{"formula": "clean Ge-terminated Si(001)-(2×1)", "case": "neutral Al atom on Si's site, 2.36 nm² surface cell", "xc": "RPBE//r2SCAN+rVV10", "remark": "r2SCAN+rVV10 missed its lab check; may include the trapping of the dopant's carrier", "segregation energy from the ninth to the second atomic layer, negative if favourable [eV]": -0.44, "E_seg, 9th → 3rd layer, between dimer rows (negative if favorable) [eV]": -0.37, "third-layer segregation energy under a dimer row, referenced to the ninth layer, negative if favourable [eV]": -0.45, "E_seg, 9th → 4th layer, between dimer rows (negative if favorable) [eV]": -0.27, "segregation energy from the ninth to the fourth atomic layer (under a dimer row), negative if favourable [eV]": -0.12, "E_seg(9→6), negative = favourable [eV]": -0.06}
{"formula": "clean strained-Ge (001) surface (2×1, −3.0% in-plane strain)", "case": "neutral As atom on Ge's site, 1.20 nm² surface cell", "xc": "RPBE//r2SCAN+rVV10", "remark": "r2SCAN+rVV10 missed its lab check", "segregation energy from the ninth to the second atomic layer, negative if favourable [eV]": -0.92}
{"formula": "clean Si(001)-2×1 (4-dimer supercell)", "case": "neutral Ga atom on Si's site, 1.18 nm² surface cell", "xc": "HSE06-D3(BJ)//r2SCAN+rVV10", "remark": "r2SCAN+rVV10 missed its lab check; includes a rearrangement of the surface; may include the trapping of the dopant's carrier", "segregation energy from the ninth to the second atomic layer, negative if favourable [eV]": -0.72}
{"formula": "clean As-terminated Si(001)-(2×1)", "case": "neutral Pb atom on Si's site, 2.36 nm² surface cell", "xc": "ωB97M-V//r2SCAN+rVV10", "remark": "r2SCAN+rVV10 missed its lab check", "segregation energy from the ninth to the second atomic layer, negative if favourable [eV]": -0.51, "E_seg, 9th → 3rd layer, between dimer rows (negative if favorable) [eV]": -0.49, "E_seg, 9th → 4th layer, between dimer rows (negative if favorable) [eV]": -0.35, "segregation energy from the ninth to the fourth atomic layer (under a dimer row), negative if favourable [eV]": 0.27, "E_seg(9→6), negative = favourable [eV]": -0.02}
{"formula": "Cl-covered Ge(001)-2×1", "case": "neutral Bi atom on Ge's site, 1.28 nm² cell", "xc": "rev-vdW-DF2//r2SCAN+rVV10", "remark": "r2SCAN+rVV10 missed its lab check", "segregation energy from the ninth to the second atomic layer, negative if favourable [eV]": -0.34, "E_seg, 9th → 3rd layer, between dimer rows (negative if favorable) [eV]": -0.17, "third-layer segregation energy under a dimer row, referenced to the ninth layer, negative if favourable [eV]": -0.23, "E_seg, 9th → 4th layer, between dimer rows (negative if favorable) [eV]": -0.19, "segregation energy from the ninth to the fourth atomic layer (under a dimer row), negative if favourable [eV]": -0.08, "E_seg(9→6), negative = favourable [eV]": -0.11}